crystal & symmetry & method & result \\
\hline
Ca5Y7Al16Cr2Si2O48 & P1 & r²SCAN+U & mean Bader charge (Ca) 1.60 e; mean Bader charge (Y) 2.26 e; mean Bader charge (Al) 2.57 e; mean Bader charge (Cr) 2.19 e; mean Bader charge (Si) 3.30 e; mean Bader charge (O) -1.58 e \\
TaNb2Ru & P4/mmm & r2SCAN & mean Bader charge (Ta) -0.02 e; mean Bader charge (Nb) 0.61 e; mean Bader charge (Ru) -1.20 e \\
Zr3Zn2 & C2/m & r2SCAN & mean Bader charge (Zr) 0.81 e; mean Bader charge (Zn) -1.19 e \\
V7Ga & I4/mmm & r2SCAN & mean Bader charge (V) 0.15 e; mean Bader charge (Ga) -1.07 e \\
LaAcTh2Sb4 & P2/m & r²SCAN+rVV10 & mean Bader charge (La) 1.54 e; mean Bader charge (Ac) 1.68 e; mean Bader charge (Th) 1.78 e; mean Bader charge (Sb) -1.69 e \\
C6H6CdINO3 & P-1 & r²SCAN+rVV10 & mean Bader charge (N) -1.35 e; mean Bader charge (H) 0.28 e; mean Bader charge (Cd) 1.19 e; mean Bader charge (C) 0.46 e; mean Bader charge (O) -1.24 e; mean Bader charge (I) -0.51 e \\
Ba2PbPaS6 & P21/c & r²SCAN+rVV10 & mean Bader charge (Ba) 1.53 e; mean Bader charge (Pb) 1.20 e; mean Bader charge (Pa) 2.30 e; mean Bader charge (S) -1.09 e \\
SrCaFeO4 & I4mm & r²SCAN+U & mean Bader charge (Sr) 1.59 e; mean Bader charge (Ca) 1.60 e; mean Bader charge (Fe) 1.95 e; mean Bader charge (O) -1.29 e \\
Nb6NiC4 & Cmcm & r2SCAN & mean Bader charge (Nb) 1.49 e; mean Bader charge (Ni) -1.41 e; mean Bader charge (C) -1.87 e \\
SrAg4Bi & F-43m & r2SCAN & mean Bader charge (Sr) 1.39 e; mean Bader charge (Ag) -0.25 e; mean Bader charge (Bi) -0.38 e \\
C13H10Cl2N2O & C2/c & r²SCAN+rVV10 & mean Bader charge (C) 0.22 e; mean Bader charge (H) 0.16 e; mean Bader charge (O) -1.29 e; mean Bader charge (N) -1.33 e; mean Bader charge (Cl) -0.25 e \\
RbTlMoS4 & Cmcm & r²SCAN+rVV10 & mean Bader charge (Rb) 0.85 e; mean Bader charge (Tl) 0.69 e; mean Bader charge (Mo) 1.62 e; mean Bader charge (S) -0.79 e \\
SrYNi2P2 & P-3m1 & r2SCAN & mean Bader charge (Sr) 1.37 e; mean Bader charge (Y) 1.80 e; mean Bader charge (Ni) -0.35 e; mean Bader charge (P) -1.23 e \\
Ni5SnSb & P4/mmm & r2SCAN & mean Bader charge (Ni) -0.14 e; mean Bader charge (Sn) 0.54 e; mean Bader charge (Sb) 0.19 e \\
CrMn3Pt12 & P4/mmm & r2SCAN & mean Bader charge (Cr) 1.21 e; mean Bader charge (Mn) 1.12 e; mean Bader charge (Pt) -0.38 e \\
La3Ru2In3 & C2/m & r2SCAN & mean Bader charge (La) 1.22 e; mean Bader charge (Ru) -1.06 e; mean Bader charge (In) -0.52 e \\
TiNiRuZn & Pmmm & r2SCAN & mean Bader charge (Ti) 1.42 e; mean Bader charge (Ni) -0.56 e; mean Bader charge (Ru) -0.95 e; mean Bader charge (Zn) 0.09 e \\
Li7NpO6 & R3 & r²SCAN+U & mean Bader charge (Li) 0.88 e; mean Bader charge (Np) 2.60 e; mean Bader charge (O) -1.46 e \\
SrY2Ag3 & P4/mmm & r2SCAN & mean Bader charge (Sr) 1.26 e; mean Bader charge (Y) 1.60 e; mean Bader charge (Ag) -1.49 e \\
Mn3Ni2Pt3 & Immm & r2SCAN & mean Bader charge (Mn) 0.92 e; mean Bader charge (Ni) -0.02 e; mean Bader charge (Pt) -0.91 e \\
CrRh9Ir2 & P4/mmm & r2SCAN & mean Bader charge (Cr) 1.01 e; mean Bader charge (Rh) -0.07 e; mean Bader charge (Ir) -0.18 e \\
ErTiSi & P4/nmm & r2SCAN & mean Bader charge (Er) 1.42 e; mean Bader charge (Ti) 0.84 e; mean Bader charge (Si) -2.26 e \\
Sc5Mg3 & P4/mmm & r2SCAN & mean Bader charge (Sc) 0.61 e; mean Bader charge (Mg) -0.70 e \\
BaSr2WN4 & Pbca & r2SCAN & mean Bader charge (Ba) 1.43 e; mean Bader charge (Sr) 1.50 e; mean Bader charge (W) 2.25 e; mean Bader charge (N) -1.67 e \\